Calculated properties

Compound & Space group & Method & E_form [eV/atom] \\
\hline
Fr5Rb3F8 & R-3m & DFT-r2SCAN & -2.79 \\
Au7Ga5 & P-1 & DFT-r2SCAN & -0.11 \\
Ca2AuSi & P2_1/m & DFT-r2SCAN & -0.67 \\
RbGa(SeO4)2 & C2/m & DFT-r2SCAN & -1.23 \\
Y4Sb2Te & I-42d & r2SCAN+rVV10 & -1.23 \\
MoPt2Cu & P4/mmm & DFT-r2SCAN & -0.31 \\
NpMo2O6 & P4_2/mnm & r2SCAN+U & -2.55 \\
Y4Pt3Zn & Pmm2 & DFT-r2SCAN & -1.12 \\
K3PrNd2S6 & C2/m & r2SCAN+rVV10 & -2.15 \\
Y2RhCu & Amm2 & DFT-r2SCAN & -0.57 \\
OsCl2F3 & P-1 & r2SCAN+rVV10 & -1.41 \\
La6ScTe8 & R-3 & r2SCAN+rVV10 & -1.71 \\
Li2CuPuCl8 & P-1 & r2SCAN+U+rVV10 & -1.68 \\
C11H19NO & P-1 & r2SCAN+rVV10 & -0.20 \\
Ti6IrBi2 & P-62m & DFT-r2SCAN & -0.36 \\
Fe8Ni2Ge & C2/m & DFT-r2SCAN & -0.03 \\
Bi2NiCrO6 & P2_1/c & r2SCAN+U & -1.54 \\
Ba2Zn3 & Cmcm & DFT-r2SCAN & -0.18 \\
C9H11NO4S & P2_1 & r2SCAN+rVV10 & -0.33 \\
SrRhSi2 & R-3m & DFT-r2SCAN & -0.70 \\
MnAg2Zn4 & Cmmm & DFT-r2SCAN & -0.01 \\
Ni3Ga2 & R-3m & DFT-r2SCAN & -0.29 \\
KThCu2P2 & P-3m1 & DFT-r2SCAN & -0.82 \\
La2PtZn7 & P-4m2 & DFT-r2SCAN & -0.47 \\